First-principles data

- O vacancy close to the o-HfO2(100)/a-SiO2 heterointerface, 0.7 Å into the orthorhombic HfO2 from interface 1: TASK (remark: one site in one model; shallow levels aren't counted; the defect moves or rebonds away from this site) most stable charge state for EF at the valence band maximum of orthorhombic HfO2 2 e, lowest-energy charge state with the Fermi level at the conduction-band minimum of orthorhombic HfO2 -2 e